DFT results

With a mean-field microkinetic model on optB88-vdW//rev-vdW-DF2 (worse than guessing on published processes), we obtain for thermally driven Mo ALD on the Mo(110) substrate with dicarbonyl(cyclopentadienyl)nitrosylmolybdenum dosed first, CH₃CH₂I second and H₂ third (doses: 10 Pa for 2 s then 100 Pa for 10 s then 100 Pa for 10 s, with 5 s purges) (remark: this model missed its lab check; the model has no sink for the precursor's carbon, so any that stays limits growth; no growth of Mo, with solid C favoured; that may be false, as this functional puts deposition too far uphill) a net Mo deposition per ALD cycle at 100 °C of 0.00 atoms/nm², a net Mo deposition per ALD cycle at 200 °C of 0.00 atoms/nm², a net Mo deposition per ALD cycle at 300 °C of 0.00 atoms/nm² and a net Mo deposition per ALD cycle at 400 °C of 0.0080 atoms/nm².